Calculated properties

When Co(tmeda)(C2H5)Cl adsorbed on Al/Co-terminated CoAl(110) (tmeda: tetramethylethylenediamine) is calculated with rev-vdW-DF2 (remark: the program warned about an electronic state; some starts fell apart, so it may be short-lived), the d_Co–C of the adsorbed species is 1.95 Å, the longest carbon-hydrogen bond length in the adsorbate is 1.21 Å, the C–C bond distance in the adsorbate is 1.52 Å, the d_Co–N of the adsorbed species is 2.21 Å, the longest carbon-nitrogen bond length in the adsorbate is 1.49 Å and the d_Co–Cl of the adsorbed species is 2.38 Å.